DFT results

| formula | symmetry | theory | result |
|---|---|---|---|
| TmFe2B2 | I4/mmm | r2SCAN | Tm 5d partial density of states at the Fermi level per eV per Tm atom 0.28; Fe 3d partial density of states at the Fermi level per eV per Fe atom 0.36; B 2p partial density of states at the Fermi level per eV per B atom 0.20 |
| La2Ni2SbAs | P-6m2 | r2SCAN | La 5d partial density of states at the Fermi level per eV per La atom 0.61; La 4f partial density of states at the Fermi level per eV per La atom 0.043; Ni 3d partial density of states at the Fermi level per eV per Ni atom 0.22; Sb 5s partial density of states at the Fermi level per eV per Sb atom 0.004; Sb 5p partial density of states at the Fermi level per eV per Sb atom 0.17; As 4s partial density of states at the Fermi level per eV per As atom 0.002 |
| YbCu2Si2 | I4/mmm | r2SCAN | Yb 5d partial density of states at the Fermi level per eV per Yb atom 0.35; Yb 4f partial density of states at the Fermi level per eV per Yb atom 1.30; Cu 3d partial density of states at the Fermi level per eV per Cu atom 0.098; Si 3p partial density of states at the Fermi level per eV per Si atom 0.28 |
| Ca2Rh5InB2 | P4/mbm | r2SCAN | Ca 3d partial density of states at the Fermi level per eV per Ca atom 0.13; Rh 4d partial density of states at the Fermi level per eV per Rh atom 0.35; In 5s partial density of states at the Fermi level per eV per In atom 0.013; In 5p partial density of states at the Fermi level per eV per In atom 0.28; B 2p partial density of states at the Fermi level per eV per B atom 0.22 |